DFT results

## VCr₂K₃O₆ (C2/m)
r2SCAN results
computed band gap: 0.7 eV

## NbSiSe₄Br₄ (P-1)
HSE06 results
computed band gap: 1.8 eV